Calculated properties

amorphous MgSiO3, one H2O molecule, at one cell's bottleneck, in a ring of 2 Mg, 5 Si and 7 O atoms, centred 1.75 Å from the nearest atom of the undisturbed glass, closest contact H to O 1.85 Å / transition-state theory on r2SCAN+rVV10 (remark: not checked against measurements; a learned potential made the glass; may hold only below about 10^-10 Pa; for the intact gas, which may also react with the glass; one of the path's saddles is unconfirmed, so the barrier may be too low; a lower path may be missing; uncertain by an order of magnitude or more; a real film may be far more permeable) / decimal logarithm of the permeability P (mol m⁻¹ s⁻¹ Pa⁻¹) of that simulation cell in the dilute-gas limit at 25 °C -37.7
boron-doped amorphous silica (4 B per 15 Si, Si30B8O72 supercell), one He atom, at one cell's bottleneck, in a ring of 8 Si, 2 B and 10 O atoms, centred 1.99 Å from the nearest atom of the undisturbed glass, closest contact He to O 2.23 Å / transition-state theory on r2SCAN+rVV10 (remark: not checked against measurements; the glass is a bond-switching model; uncertain by an order of magnitude or more; a real film may be far more permeable) / decimal logarithm of the permeability P (mol m⁻¹ s⁻¹ Pa⁻¹) of that simulation cell in the dilute-gas limit at 25 °C -19.6 / decimal logarithm of the permeability P (mol m⁻¹ s⁻¹ Pa⁻¹) of that simulation cell in the dilute-gas limit at 200 °C -17.2 / decimal logarithm of the permeability P (mol m⁻¹ s⁻¹ Pa⁻¹) of that simulation cell in the dilute-gas limit at 400 °C -15.9 / decimal logarithm of the permeability P (mol m⁻¹ s⁻¹ Pa⁻¹) of that simulation cell in the dilute-gas limit at 900 °C -14.7